Task: estimate the RPBE//rev-vdW-DF2 result for the reaction SiF2* → SiF* + F* on Si-terminated Mo3Si(110) (remark: not checked against measurements).
Answer: reaction energy at infinite separation of the adsorbed species 0.13 eV

Q: What does HSE06-D3(BJ)//r2SCAN+rVV10 give for the etch step F2(g) → F (on 1 Al) + F (on 1 N) (F2 breaking its F-F bond) on clean AlN(10-10) surface (supercell cross-section 0.93 nm²) (remark: not checked against measurements)?
A: The reaction energy from separated reactants to product is -6.10 eV.

Task: estimate the r2SCAN+rVV10//rev-vdW-DF2 result for the surface step RhCl(CO)<sub>2</sub>* + Zn* → Rh(CO)<sub>2</sub>* + ZnCl* on the (111) face of rhodium (remark: this method puts whole depositions too far uphill; the slab's lower magnetic state isn't used).
Answer: reaction energy at infinite separation of the adsorbed species -0.08 eV

Q: What does rev-vdW-DF2 give for splitting of chemisorbed CH<sub>3</sub>NCCH<sub>2</sub> into adsorbed CH<sub>3</sub>NCCH and a hydrogen adatom on Al-terminated RuAl(100) (remark: not checked against measurements)?
A: The reaction energy at infinite separation of the adsorbed species is 0.62 eV.